Task: estimate the DFT-r2SCAN result for orthorhombic SiO₂ in C222₁.
Answer: elastic modulus c11 65.4 GPa, elastic modulus c12 -7.3 GPa, elastic modulus c13 -28.1 GPa, elastic modulus c22 79.1 GPa, elastic modulus c23 27.1 GPa and elastic modulus c33 69.7 GPa

Q: What does r²SCAN+rVV10 and r²SCAN give for Ba2SrBi2 in Cmc21?
A: The elastic modulus c11 is 49.9 GPa, the elastic modulus c12 is 20.8 GPa, the elastic modulus c13 is 20.0 GPa, the elastic modulus c22 is 40.5 GPa, the elastic modulus c23 is 17.4 GPa and the elastic modulus c33 is 15.8 GPa.

Q: What does r²SCAN+U and HSE06 give for LaMgFeSnO6 in Pc?
A: The elastic modulus c46 is 1.7 GPa.

Q: What does DFT-r2SCAN give for monoclinic In₄P₆N₁₂S in Cm?
A: The elastic modulus c44 is 23.4 GPa, the elastic modulus c55 is 94.0 GPa, the elastic modulus c66 is 68.8 GPa, the elastic modulus c15 is -9.7 GPa, the elastic modulus c25 is -3.1 GPa and the elastic modulus c35 is -7.7 GPa.

Q: What does r²SCAN+U and HSE06 give for tetragonal NiNbO₄ in I4₁md?
A: The elastic modulus c11 is 350 GPa, the elastic modulus c12 is 25.2 GPa, the elastic modulus c13 is 137 GPa, the elastic modulus c33 is 380 GPa, the elastic modulus c44 is 95.1 GPa and the elastic modulus c66 is 33.9 GPa.

Task: estimate the DFT-r2SCAN result for orthorhombic Cu₂SiS₃ in Cmc2₁.
Answer: elastic modulus c44 32.3 GPa, elastic modulus c55 34.5 GPa and elastic modulus c66 37.4 GPa

Q: What does r²SCAN+U and HSE06 give for monoclinic CaLaFeSnO₆ in Pc?
A: The elastic modulus c11 is 281 GPa, the elastic modulus c12 is 124 GPa, the elastic modulus c13 is 123 GPa, the elastic modulus c22 is 267 GPa, the elastic modulus c23 is 116 GPa and the elastic modulus c33 is 271 GPa.

Task: estimate the r²SCAN+U+rVV10 and HSE06 result for monoclinic MnZrF₆·5H₂O in C2.
Answer: elastic modulus c11 86.1 GPa, elastic modulus c12 26.0 GPa, elastic modulus c13 23.6 GPa, elastic modulus c22 115 GPa, elastic modulus c23 23.3 GPa and elastic modulus c33 52.6 GPa

Task: estimate the DFT-r2SCAN result for orthorhombic Ag₂O₃ in Fdd2.
Answer: elastic modulus c44 53.8 GPa, elastic modulus c55 25.6 GPa and elastic modulus c66 58.0 GPa

Q: What does DFT-r2SCAN give for tetragonal K₅La₄Si₄O₁₆F in I4̄?
A: The elastic modulus c11 is 160 GPa, the elastic modulus c12 is 63.3 GPa, the elastic modulus c13 is 57.4 GPa, the elastic modulus c33 is 155 GPa, the elastic modulus c44 is 37.9 GPa and the elastic modulus c66 is 32.9 GPa.

Task: estimate the DFT-r2SCAN result for orthorhombic Ca₂ZnZrS₅ in Cmc2₁.
Answer: elastic modulus c11 130 GPa, elastic modulus c12 26.0 GPa, elastic modulus c13 19.4 GPa, elastic modulus c22 99.6 GPa, elastic modulus c23 31.3 GPa and elastic modulus c33 47.6 GPa

Q: What does r²SCAN+rVV10 and r²SCAN give for WOF4 in I4?
A: The elastic modulus c16 is 2.8 GPa.